Computed values

Crystal & Space group & Functional & Result \\
\hline
Cu2BeGeSe4 & I-42m & r2SCAN meta-GGA & centre of gravity of the occupied Se 4p states with respect to the Fermi energy -4.15 eV \\
Sn$_3$Sb$_2$Te & Fddd & r2SCAN+rVV10 & centre of gravity of the occupied Sb 5p states with respect to the Fermi energy -2.97 eV; n(Te 5s) per atom summed over filled states 1.8; centre of gravity of the occupied Te 5s states with respect to the Fermi energy -11.54 eV; n(Te 5p) per atom summed over filled states 4.2; centre of gravity of the occupied Te 5p states with respect to the Fermi energy -3.14 eV \\
ZrPuNa$_2$Te$_4$ & P2/m & r2SCAN+rVV10 & centre of gravity of the occupied Te 5s states with respect to the Fermi energy -11.45 eV; n(Te 5p) per atom summed over filled states 4.6; centre of gravity of the occupied Te 5p states with respect to the Fermi energy -3.06 eV \\
GeTa2Te4 & P21/c & r2SCAN+rVV10 & centre of gravity of the occupied Te 5s states with respect to the Fermi energy -11.75 eV; n(Te 5p) per atom summed over filled states 4.1; centre of gravity of the occupied Te 5p states with respect to the Fermi energy -3.53 eV \\